Experimentally, CuO (C2/c) has a work function of 5.34 eV (photoelectric threshold of semiconductor, surface possibly not fully clean). When the (101) surface of CuO (P42/mmc) (10.1 Å film) is calculated with r2SCAN meta-GGA, the work function is 5.5 eV.

We ran DFT (PBE) on an YNi2P2(100) slab (I4/mmm) (7.7 Å film) and found that its work function is 3.7 eV.

When neutral Sb on the Se site (SbSe) (next to 3 Sb) in a sheet of BiSbSe3 (under +1.5% of biaxial strain in its plane, 35-atom cell) is calculated with DFT (PBEsol) (remark: doubtful), the work function is 5.6 eV.

When an YSc2N3(10-10) slab (P-3m1) (8.5 Å film) is calculated with DFT (PBEsol), the work function is 3.7 eV.

We ran DFT (PBEsol) on the (100) surface of TiGaSb (Fdd2) (7.9 Å film) and found that its work function is 4.2 eV.

We ran DFT (PBEsol) on a CsCl-type ScAl(110) slab (11.8 Å film) and found that its work function is 3.8 eV.

We ran DFT-LDA on a titanium monosilicide(100) slab (Cmmm) (5.5 Å film) and found that its work function is 4.2 eV.

When an atomically thin sheet of FeTaSe4 (Cm) (2 layers) is calculated with r2SCAN+rVV10 (remark: doubtful), the work function is 5.0 eV.